Calculated properties

Within rev-vdW-DF2//r2SCAN+rVV10, the reaction Ta(NMe2)5 → C10H29N5Ta* + H* (by C-H scission; Ta(NMe2)5 = pentakis(dimethylamido)tantalum) at a full inhibitor layer of (dimethylamino)trimethylsilane (bound by SiMe3(NMe2) → SiC5H14N* + ½ H2; 1.9 per nm²) on pristine Ru(0001) (lateral cell area: 1.57 nm²) (remark: not checked against measurements; the inhibitors move aside, over an unknown barrier) is found to have an energy of the adsorbed products relative to the separated reactants of 0.39 eV.